| Formula | Case | Method | Remark | Al-Cl bond distance [angstrom] | d_min(Al_ads–O_surf) [angstrom] | d_max(Al–O) to the surface [angstrom] | Vertical offset Δz from the highest non-H atom of the pre-adsorption surface [angstrom] |
|---|---|---|---|---|---|---|---|
| a-InGaZnO4 with OH coverage of 6.9 nm⁻² | Al atom (in AlCl; bonded to Cl, and to 3 O of the surface) of the adsorbed product of the step O-H* + O-AlMeCl* → (O)2AlCl* + CH4 (earlier: AlMe2Cl monomer binds at O-H and loses Me as CH4), coverage 0.86 per nm² | r2SCAN+rVV10 | one small patch, and a learned potential made the glass; the surface is metastable, as it has a lower form; the product may have lower forms | 2.16 | 1.73 | 1.80 | -0.1 |